First-principles data

Within r2SCAN+rVV10, a surface Hf atom (bonded to 7 O; 1.6 Å below the adsorbate-free surface's top heavy atom) beside intact adsorbed GeCl4 on hydroxylated m-HfO2(-111) with terminal and bridging OH coverages of 2.3 and 2.3 nm⁻² (surface coverage 0.76 nm⁻²) (remark: at best metastable, as a reacted form is lower) is found to have a shortest Hf–O bond length of 2.09 Å and a largest bonded Hf–O distance of 2.31 Å.